DFT results

r2SCAN gives an H atom (neighbours Zn at 1.69 Å (which has 2 O), In at 1.84 Å (5 O); nearest O at 2.84 and 2.90 Å) at an O vacancy holding one H (charge -1; as H on metal; the missing O was bonded to 2 In and 1 Zn; nearest metals Zn at 1.8 Å, In at 2.3 Å, In at 2.3 Å, Ga at 3.2 Å and Ga at 3.7 Å) in amorphous InGaZnO4 of low density (4.75 g/cm³) (remark: such values missed their lab check, which had only other elements; a learned potential made the glass; metals trap two of the electrons, and in HSE06 such forms are almost never as stable as charge +1) an electric quadrupole coupling constant C_Q of the ²H nucleus of 0.074 MHz and a η (EFG) of 0.15.